Computed values

LDA predicts that SnGeSi2O8 (C2) (+1.2% biaxial strain in the (100) plane) (remark: doubtful: it relaxed to a cell whose proportions differ from the given one's by over 8%) has an electron effective mass of 0.53 electron masses.
PBE predicts that ordered In₀.₆₂₅Al₀.₃₇₅N (P3m1, trigonal) (-1.6% (0001) biaxial strain) (remark: doubtful: the gap is so narrow that the bands may be inverted) has an electron effective mass of 0.08 electron masses.